Ta3NbO10 (#1)
functional: DFT (r2SCAN)
remark: doubtful: it includes the strain energy of another functional's geometry
Nb2O5–Ta2O5 mixing energy (C2/c endmembers as reference): 0.824 meV per atom